Compound & Symmetry & Theory & Result \\
\hline
LiBa2Bi3 & P21/m & r2SCAN+rVV10 & ρ_calc 6.78 g cm⁻³; atomization energy per atom 3.13 eV per atom; electronic DOS g(E_F) 0.453 per eV per atom \\
CuPb4TlTe5 & I-4 & r²SCAN & average volume per atom 33 Å^3/atom \\